According to DFT (LDA), In2AlP3 (P3m1) has a calculated band gap E_g of 1.20 eV.

At the DFT-PBEsol level, ordered Sr0.5Ca0.5PbO3 (Pmc2_1, no. 26) shows a V/N of 14.2 Å^3/atom.

At the DFT-r2SCAN level, SrAuSi (Pmma, no. 51) shows a unit-cell parameter a of 4.028 Å, a b of 4.570 Å, a lattice parameter c of 8.013 Å, a mass density of 7.039 g/cm³ and a mean NN distance of 2.684 Å.

According to PBEsol+SOC, Sc10CuAu (I4/mmm) has a DOS within ~0.4 eV of E_F of 1.634 states/eV per atom, a maximum spin magnetic moment on a single atom of 0.211 μB and a maximum absolute local orbital moment of 0.004 μB.

According to r2SCAN+D3(BJ), MoRu7 (P-6m2, no. 187) has a V/N of 13.6 Å^3/atom.

At the PET-OMAD-S (machine-learned potential) level, Nb2MoSi6 (C222, no. 21) (remark: without LO-TO splitting) shows a top zone-centre optical mode of 400 cm-1.

At the DFT-r2SCAN level, Ca2CdSnN (P4/mmm, no. 123) shows an E_form of -0.58 eV atom⁻¹.

At the PET-MAD-S 1.6 (machine-learned potential) level, ordered Mo0.25W0.75O3 (Pm, no. 6) (biaxially strained by -0.8% in the (001) plane) shows an E(ε) − E(0) of 1.469 meV atom⁻¹ and a half-trace of the in-plane stress tensor (compression negative) of -2.052 GPa.

At the DFT-r2SCAN level, ordered Sn2.5Ge0.5Si2C (Cm, no. 8) shows a V/N of 21.8 Å^3/atom.

At the DFT-PBEsol level, Ti3MoGe2 (P4/mmm, no. 123) shows a ρ × λ parallel to the c axis of 12.26 10⁻¹⁶ Ω m².

At the DFT-PBEsol level, NiPbF6 (R-3, no. 148) shows a lowest zone-center optical phonon frequency (negative if imaginary) of 122.6 cm-1.

At the DFT-HSE06 level, ZrWTi2Si4 (Pm) (remark: doubtful: it includes the strain energy of another functional's geometry) shows an E_form of -0.63 eV atom⁻¹.